Cd3 S1 Te4 Zn2 (R3m) | DFT-PBEsol | hole mass (harmonic mean over directions): 0.168 m_e | shear modulus (Hill average): 17.68 GPa | Young's modulus (Hill average): 47.15 GPa | elastic constant C11: 73.96 GPa | elastic constant C12: 33.68 GPa
As2 Br1 C1 Cl1 Sr2 (Cm) | rSCAN | hole mass (harmonic mean over directions): 0.732 m_e
MgCdHg₂S₄ (magnesium cadmium mercury sulfide) (Pm) | r2SCAN+D3(BJ)-ATM | hole mass (harmonic mean over directions): 0.380 m_e | highest zone-centre vibration of the computed cell: 344.2 cm⁻¹ | energy of mixing from MgHgS2 and CdHgS2 in the Pmc21 structure: 2.078 meV/atom
Al₂Sn₄O₁₁ (aluminum tin oxide) (P1̄) | optB88-vdW (remark: doubtful) | hole mass (harmonic mean over directions): 5.001 m_e